Calculated properties

compound, space group, case, functional, remark, result
BaVO2(AsO4), "P21/c, monoclinic", "(011) facet, terminated by O over O and BaAs, from the bulk band edges", r2SCAN, -, VBM depth below vacuum 7.45 eV
TlCuHfSe3 (010) surface, "Cmcm, orthorhombic", "terminated by half a plane of Tl over 2 Se, from the bulk band edges", r2SCAN, -, VBM depth below vacuum 3.92 eV
gallium nitride, -, (Sc_Ga + H_i) complex, HSE06, -, metastable (−1/0) acceptor level above the valence band 1.59 eV; metastable (−1/0) acceptor level below the conduction band 1.61 eV
La3BeAlS7, "P63, hexagonal", point defect Mg_La, r2SCAN with HSE06 band edges, -, zero-phonon line for electron capture in charge state 0 2.36 eV; Franck–Condon relaxation energy on electron trapping by the 0 charge state 0.69 eV; mean phonon energy ħω for electron capture at q = 0 32 meV; classical CC-diagram barrier to nonradiative electron trapping by a defect of charge 0 1.00 eV; luminescence band maximum for radiative capture of an electron by the defect with charge 0 1.67 eV; free-to-bound emission linewidth at 300 K (electron capture in charge state 0) 0.47 eV
BaRh2Ge4S6, "Pbca, orthorhombic", point defect V_Rh, r2SCAN with HSE06 band edges, -, free-to-bound emission linewidth at 300 K (electron capture in charge state 0) 0.30 eV
MgScAlO4 (11-20) surface, "R3m, rhombohedral", terminated by MgScAlO4 over MgScAlO4, r2SCAN, -, surface energy per unit area 1.41 J/m2
4H-silicon carbide, -, (Al_Si + F_i) complex, HSE06, -, metastable (−1/0) acceptor level above the valence band 2.19 eV; metastable (−1/0) acceptor level below the conduction band 0.95 eV; metastable (−2/−1) double acceptor level above the valence band 1.09 eV; metastable (−2/−1) double acceptor level below the conduction band 2.05 eV
MgNi2O3, Immm, "(010) surface, ending in MgNi2O3 over MgNi2O3, from the bulk band edges", HSE06, -, VBM depth below vacuum 5.75 eV
half-Heusler TaRuSb (100) surface, -, "terminated by half a plane of Ru over TaSb, from the bulk band edges", HSE06, -, CBM depth below vacuum 3.28 eV
Sr3InRhO6, R-3c, N on O's site, HSE06, -, (−1/0) acceptor level above the valence band 1.62 eV; (−1/0) acceptor level below the conduction band 1.70 eV
Sr2DyNbO6, "P21/c, monoclinic", "point defect N_O, on the 4e position, fractional coordinates 0.35, 0.23, 0.05", HSE06, 4f levels left out, (+2/+3) triple donor level above the valence band 1.44 eV; (+2/+3) triple donor level below the conduction band 3.43 eV
alpha-quartz SiO2, P3221, Zr on Si's site next to a vacancy of O, HSE06, Zr_Si–v_O(+2) may not be converged, metastable (+1/+2) double donor level above the valence band 3.90 eV; metastable (+1/+2) double donor level below the conduction band 3.88 eV